Computed values

PtHgCl6 in C2/m, No. 12, -1.5% uniaxial strain along [001] by MACE-MPA-0+D3(BJ) (machine-learned potential) -> cell volume per atom 25 Å³/atom
AuKSe2 in P4/mbm, No. 127, -3% biaxial strain in the (100) plane, other dimensions held by HSE -> theoretical energy band gap 1.7 eV
half-Heusler IrTiAs in F-43m, No. 216 by optB88-vdW -> E_form -0.8 eV atom⁻¹
Ga4Al3N4As3 in R3m by r²SCAN -> cell volume per atom 16 Å³/atom
AgHg2InS4 in I-42m by HSE -> E_form -0.4 eV atom⁻¹
V2AuCu in P4mm by PET-MAD-S 1.6 (machine-learned potential) -> minimum optical phonon frequency ω_min at the Γ point (imaginary modes negative) 136.9 cm⁻¹
Ga2Fe2Ge in C2/m, No. 12 by r²SCAN (remark: not the ground state) -> unit cell dimension a 7.178 Å, unit-cell edge length b 4.146 Å, lattice constant c 4.980 Å, crystallographic density Dx 7.255 g/cm^3, average nearest-neighbor distance ⟨dNN⟩ 2.448 Å, average bond length from Ge to its 6 closest atoms 2.446 Å
SrHOBr in P63mc, No. 186 by rMGGAC -> me* 0.40 m_e
Li2SiN2 in I4/mmm, No. 139 by LDA -> E_form -0.6 eV atom⁻¹
ScSeCl in F-43m, No. 216 by RPA@r²SCAN -> E_form -1.8 eV atom⁻¹
Sn4TeSeS6 in R3m, No. 160 by PBEsol+D3(BJ) -> cell volume per atom 23 Å³/atom
CuSi2P3 in Imm2, at 9 GPa by SOGGA -> cell volume per atom 16 Å³/atom
TaZrLuO6 in P42nm, No. 102 by SevenNet-l3i5 (machine-learned potential) (remark: without LO-TO splitting) -> highest-frequency Γ mode without LO–TO splitting 781 cm⁻¹
Al5Ga2P7 in R3m, No. 160 by GGA-PBEsol -> static k value 11
LaGeTaO6 in P-31c by MACE-MPA-0 (machine-learned potential) -> arithmetic mean of the Voigt and Reuss shear moduli 56.49 GPa, Young's modulus (Voigt–Reuss–Hill average) 148.8 GPa, elastic stiffness c11 257.0 GPa, elastic stiffness c12 114.0 GPa, elastic stiffness c13 83.55 GPa, elastic stiffness c33 175.6 GPa
Li2GeMoN4 in I-4, No. 82, +2% biaxial strain in the (001) plane by AM05 -> theoretical minimum direct band gap 1.524 eV